DFT results

Compound; Case; Theory; Remark; Spin splitting of the conduction band edge (minority minus majority) [eV]
Mg-doped cubic BN (F-43m) with 3.12% of the B sites substituted (2.7×10²¹ cm⁻³); neutral dopants in a periodic supercell, undoped r2SCAN lattice parameters, without SOC; HSE06 on r²SCAN geometries; "not checked against measurements; unreliable, as the coarse k-mesh may polarize the carriers falsely; its carriers are neither clearly free nor bound"; 0.006